Calculated properties

Formula & Symmetry & Method & Remark & Result & measured \\
\hline
Li6Ni3Fe5CrO15 & P-1 & r²SCAN+U & - & average volume per atom 9.0 Å³/atom & - \\
LaY2Fe4Rh2GeSi5 & Cmcm & r²SCAN & - & formation energy -0.73 eV atom⁻¹ & - \\
Pd2Au2MoTe5 & P312 & r²SCAN+rVV10 & - & formation energy -0.15 eV atom⁻¹ & - \\
Ti2MoAs5 & C2/m & r²SCAN+rVV10 & - & volumetric mass density 6.82 g/cm3; energy relative to competing phases 114 meV/atom; cohesive energy (E_coh) 4.45 eV atom⁻¹; total density of states (TDOS) at EF 0.45 per eV per atom & - \\
Sc2B & P-3m1 & r²SCAN & the magnetic order is undecided & total magnetic moment per atom 0.00 μ_B/atom & - \\
CdTe & - & r²SCAN+rVV10 & - & volumetric mass density 5.75 g/cm3; cohesive energy (E_coh) 2.43 eV atom⁻¹ & density 5.85 g/cm³ (polycrystal, hot-pressed), cohesive energy 99 kcal/mol \\
Ni2FeF7 & C222_1 & r²SCAN+U & - & maximum magnetic moment on an individual atom 4.04 μB; Js 0.00 T; E(lowest non-FM order) − E(FM) -51 meV per magnetic atom & - \\
SiB5C & Cm & r²SCANh & - & calculated bandgap energy 3.03 eV & - \\